Compound & System & Functional & Remark & Share of the assigned vibration in the band [%] \\
\hline
hydroxylated α-cristobalite SiO2(101) (single silanols, 4.9 OH/nm²) & band of the Hf-Cl stretch of Cl bonded to Hf (mixed with the Hf-O stretch of OH bonded to Hf and Sn; one mode per cell) at the reacting site after the step Sn-O-H* + HfCl4 → Sn-O-HfCl3* + HCl (earlier: SnCl4 binds at O-H and loses Cl as HCl, then H2O replaces the grafted group's Cl with OH, releasing HCl (three times)), in-plane cell area of 1.6 nm² & r²SCAN+rVV10 & the product may have lower forms; less sure, as it couples to atoms that were held & 51 \\